First-principles data

With r2SCAN+rVV10, we obtain for oxygen-substituted layered hexagonal Al0.83Sc0.17N, held flat, with O on 6.25% of anion sites and charge-compensating vacancies on 2.08% of cation sites (zero stress, one Al39Sc8N45O3 special quasirandom structure (SQS)) a volume per cation of 20.53 Å³ and a lattice parameter ratio c/a of 1.251.
With r2SCAN+rVV10, we obtain for AlN (wurtzite), Yb content 33.3% of cation sites (zero stress, one Al32Yb16N48 special quasirandom structure (SQS)) a volume per cation of 24.48 Å³, a lattice parameter ratio c/a of 1.541 and a mean internal coordinate u of 0.3930.